| Crystal | System | Method | Rh-F distance (bond that the reaction breaks) [Å] | Rh-F Mayer bond order (bond that the reaction breaks) | In-C distance (bond that the reaction breaks) [Å] | In-C Mayer bond order (bond that the reaction breaks) | Rh-C distance (bond that the reaction forms) [Å] | Rh-C Mayer bond order (bond that the reaction forms) |
|---|---|---|---|---|---|---|---|---|
| the product complex of the gas-phase ligand exchange RhF6 + In(CH3)3 → Rh(CH3)F5 + In(CH3)2F | quartet | ωB97X-D3(BJ) | 4.25 | 0.00 | 4.95 | 0.00 | 2.02 | 0.96 |